Computed values

formula; symmetry; system; theory; remark; result
β-Ga2O3; -; zirconium-on-gallium substitution paired with a gallium vacancy (Zr_Ga–V_Ga), on Ga bonded to 4 O at 1.84 Å on average and Ga bonded to 4 O at 1.84 Å on average, magnetization 1 μB per cell at charge +1 and 2 μB per cell at charge 0, not the lowest-energy form at charge +1; DD-r²SCAN; "it has rearranged away from the named sites; one charge is never the lowest (negative U); may be a broken-symmetry spin state; its two charges lie on unlike sites; from an extrapolated curve; such barriers missed their lab check, and real ones can be far lower"; "classical activation energy for electron capture at charge +1, from the CC diagram 1.23 eV; Marcus electron-capture barrier, q = +1 1.75 eV"
HfZrO4; Pc; vacancy of Hf, net spin 1 μB at charge -1 and 0 μB at charge -2; DD-r²SCAN; such barriers missed their lab check, and real ones can be far lower; "classical activation energy for electron capture at charge -1, from the CC diagram 1.16 eV; Marcus electron-capture barrier, q = -1 0.99 eV"
alpha-quartz SiO2; No. 154; zirconium-on-silicon substitution paired with a lithium interstitial defect (Zr_Si–Li_i), spin state with total moment 1 μB for defect charge 0 and 0 μB for defect charge -1; DFT (r2SCAN); "one vibration describes it poorly; such barriers missed their lab check, and real ones can be far lower"; ΔE_b for hole capture, q = -1 (classical, from potential energy curves along the configuration coordinate) 2.37 eV
wurtzite GaN; P63mc; O on N's site next to S on N's site, net spin 1 μB at charge +1 and 0 μB at charge 0; DD-r²SCAN; "one charge is never the lowest (negative U); the pair isn't bound at some charges; one vibration describes it poorly; such barriers missed their lab check, and real ones can be far lower"; "classical activation energy for electron capture at charge +1, from the CC diagram 0.10 eV; ΔE_b for hole capture, q = 0 (classical, from potential energy curves along the configuration coordinate) 1.33 eV"
bixbyite In2O3; Ia-3; interstitial H next to interstitial O, net spin 1 μB at charge +2 and 0 μB at charge +1, in a metastable form at charge +2; hybrid DFT (HSE06); "the pair isn't bound at some charges; such barriers missed their lab check, and real ones can be far lower"; classical activation energy for electron capture at charge +2, from the CC diagram 0.12 eV
m-ZrO2; -; gallium-on-zirconium substitution (Ga_Zr), μ_tot(q = +1) = 2 μB, μ_tot(q = 0) = 1 μB, q = 0 in a metastable atomic configuration; hybrid DFT (HSE06); "the same atoms are lower as another defect; the carrier changes its orbital on the way; the host also self-traps holes; from an extrapolated curve; such barriers missed their lab check, and real ones can be far lower"; "ΔE_b for hole capture, q = 0 (classical, from potential energy curves along the configuration coordinate) 0.10 eV; Marcus barrier for hole capture in charge state 0 0.09 eV"
β-Si3N4; -; titanium-on-silicon substitution paired with a hydrogen interstitial defect (Ti_Si–H_i), μ_tot(q = 0) = 1 μB, μ_tot(q = -1) = 0 μB, q = 0 in a metastable atomic configuration; DFT (r2SCAN); "a lower electronic state was found; one vibration describes it poorly; such barriers missed their lab check, and real ones can be far lower"; classical activation energy for electron capture at charge 0, from the CC diagram 0.00 eV
monoclinic HfO2; No. 14; indium-on-hafnium substitution paired with a lutetium-on-hafnium substitution (In_Hf–Lu_Hf), spin state with total moment 0 μB for defect charge 0 and 1 μB for defect charge -1; HISS; "one charge is never the lowest (negative U); the carrier changes its orbital on the way; one vibration describes it poorly; the host also self-traps holes; such barriers missed their lab check, and real ones can be far lower"; ΔE_b for hole capture, q = -1 (classical, from potential energy curves along the configuration coordinate) 0.50 eV
diamond cubic Si; Fd-3m; Zn on Si's site next to interstitial Co, net spin 1 μB at charge 0 and 2 μB at charge -1; HISS; "the spin is unsure; from an extrapolated curve; such barriers missed their lab check, and real ones can be far lower"; ΔE_b for hole capture, q = -1 (classical, from potential energy curves along the configuration coordinate) 0.38 eV
4H-SiC; -; carbon-on-silicon antisite defect paired with a fluorine-on-carbon substitution (C_Si–F_C), occupying the hexagonal Si and quasi-cubic (k) C sites, and after gaining an electron the hexagonal C and hexagonal Si sites, net magnetization 1 μB in charge state -2 and 0 μB in charge state -3, metastable in charge state -3; DFT (r2SCAN); "one charge is never the lowest (negative U); one charge would lose its carrier to a band; the carrier changes its orbital on the way; such barriers missed their lab check, and real ones can be far lower"; "classical activation energy for electron capture at charge -2, from the CC diagram 0.18 eV; Marcus electron-capture barrier, q = -2 0.18 eV"
A-type La2O3; -; cobalt-on-lanthanum substitution (Co_La), spin state with total moment 4 μB for defect charge 0 and 3 μB for defect charge -1; DD-r²SCAN; "the host also self-traps holes; from an extrapolated curve; such barriers missed their lab check, and real ones can be far lower"; ΔE_b for hole capture, q = -1 (classical, from potential energy curves along the configuration coordinate) 0.28 eV
alpha-Al2O3; -; molybdenum interstitial defect (Mo_i), spin state with total moment 1 μB for defect charge +5 and 2 μB for defect charge +4; DFT (r2SCAN); "the same atoms are lower as another defect; an unsure charge correction; one charge would lose its carrier to a band; such barriers missed their lab check, and real ones can be far lower"; "ΔE_b for hole capture, q = +4 (classical, from potential energy curves along the configuration coordinate) 0.30 eV; Marcus barrier for hole capture in charge state +4 0.30 eV"
tetragonal SrTiO3; -; nickel-on-titanium substitution (Ni_Ti), spin state with total moment 0 μB for defect charge 0 and 1 μB for defect charge -1; hybrid DFT (HSE06); "one charge is never the lowest (negative U); the carrier changes its orbital on the way; depends on the cell's size; may include a distortion of the host itself; from an extrapolated curve; such barriers missed their lab check, and real ones can be far lower"; classical activation energy for electron capture at charge 0, from the CC diagram 0.31 eV
anatase TiO2; -; nitrogen-on-oxygen substitution (N_O), μ_tot(q = +4) = 1 μB, μ_tot(q = +3) = 2 μB, q = +4 in a metastable atomic configuration; HISS; "it has rearranged away from the named sites; one charge is never the lowest (negative U); the carrier changes its orbital on the way; one vibration describes it poorly; from an extrapolated curve; such barriers missed their lab check, and real ones can be far lower"; "classical activation energy for electron capture at charge +4, from the CC diagram 0.95 eV; Marcus electron-capture barrier, q = +4 0.27 eV"
MgO; Fm-3m; Pb on Mg's site, net spin 1 μB at charge +1 and 0 μB at charge 0; DFT (r2SCAN); such barriers missed their lab check, and real ones can be far lower; "classical activation energy for electron capture at charge +1, from the CC diagram 0.99 eV; Marcus electron-capture barrier, q = +1 1.08 eV; ΔE_b for hole capture, q = 0 (classical, from potential energy curves along the configuration coordinate) 0.43 eV; Marcus barrier for hole capture in charge state 0 0.34 eV"
zinc-blende InP; F-43m; Bi on In's site, net spin 1 μB at charge +1 and 0 μB at charge 0; HISS; such barriers missed their lab check, and real ones can be far lower; "classical activation energy for electron capture at charge +1, from the CC diagram 0.49 eV; Marcus electron-capture barrier, q = +1 0.56 eV; ΔE_b for hole capture, q = 0 (classical, from potential energy curves along the configuration coordinate) 1.25 eV; Marcus barrier for hole capture in charge state 0 0.93 eV"
InGaZnO4; No. 10; lithium-on-zinc substitution paired with a silicon-on-gallium substitution (Li_Zn–Si_Ga), cation-ordered structure, total magnetic moment 1 μB for q = +1 and 0 μB for q = 0; DD-r²SCAN; such barriers missed their lab check, and real ones can be far lower; classical activation energy for electron capture at charge +1, from the CC diagram 0.59 eV